DFT results

Compound	Space group	Case	Theory	Result
CaSnO3	R-3	at 300 K	r2SCAN	cubic forces at classical thermal displacements percent of harmonic 15; four phonon percent of heat carrying phonons scattering 3; tunnelling percent of conductivity 2
PZT 25/75 (Pb4ZrTi3O12)	I4mm, tetragonal	electrons in the conduction band	HSE06 with spin–orbit coupling	highest power factor over relaxation time (300 K) 16 ×10¹⁰ W/(m K² s); highest power factor over relaxation time (600 K) 31 ×10¹⁰ W/(m K² s); highest power factor over relaxation time (900 K) 43 ×10¹⁰ W/(m K² s)
sodium niobate (NaNbO3)	Pna2_1, orthorhombic	at 300 kelvin	r2SCAN	frequency below which heat is carried in 100 nm grains (50%) 97 cm-1; frequency below which heat is carried in 100 nm grains (90%) 359 cm-1
LaPdP	P63/mmc	-	r2SCAN	volume 21 Å³ per atom